Na3AuC4N4 in R3c, No. 161 by GW (G₀W₀@r2SCAN) => calculated Eg 6.9 eV
CaLiScIn in F-43m, No. 216, in the CaMgScIn lattice by LDA (VWN) => calculated Eg 0.0 eV
ordered Ta0.5Nb0.5Mo4 in Cmmm, No. 65, ε_biax = +2% in the (001) plane, all other strains zero by hybrid DFT (HSE06) => calculated Eg 0.0 eV
MnPtNi4 in Cmmm by r2SCAN+rVV10 => calculated Eg 0.0 eV
Ca3Sc2O6 in I4/mmm, No. 139, P = 6 GPa by hybrid DFT (HSE06) => calculated Eg 4.5 eV
ordered In0.5Ga0.5P0.5As0.5 in R3m, No. 160 by DFT (r2SCAN) => calculated Eg 0.4 eV
HfRh2Zn in Fm-3m, No. 225 by SCAN+rVV10 => calculated Eg 0.0 eV
VO4 in C2/c, No. 15 by r2SCAN+D3(BJ) => calculated Eg 1.6 eV